First-principles data

compound	space group	case	method	result
ScAgSn2	P4/mmm	(212) surface	DFT (r2SCAN)	work function 4.08 eV
Sn4LiTe5	No. 12	-	r²SCAN+rVV10	magnetic moment 0.00 μB per atom
Ga3YCaO7	No. 35	-	hybrid DFT (HSE06)	computed least direct gap 4.95 eV
Sn8Fe7NiCu16Se32	No. 8	-	DFT (r2SCAN)	formation energy -0.35 eV per atom
ZnBa2Se3	No. 62	-	r²SCAN+rVV10	magnetic moment 0.00 μB per atom
WLaBO6	No. 4	(11-1) surface plane	DFT (r2SCAN)	surface energy 0.78 J/m²
Bi2SnHg	No. 59	-	r²SCAN+rVV10	volume 29.1 Å³ per atom
Hf2Ge	No. 140	-	r²SCAN+rVV10	shear modulus 105 GPa; Young's modulus 254 GPa
BiBaSe3	No. 19	-	r²SCAN+rVV10	magnetic moment 0.00 μB per atom
Fe2NaAs2	No. 139	-	DFT (r2SCAN)	largest atomic moment 2.88 μB; magnetisation 0.00 T; size of the spin polarisation at Fermi level 0.00 %; lead of parallel spins over the best other order -212.2 meV per magnetic atom
Zr5K4O12	No. 164	(20-23) surface plane	DFT (r2SCAN)	surface energy 1.05 J/m²
SnZnF4	No. 52	-	hybrid DFT (HSE06)	computed band gap 3.90 eV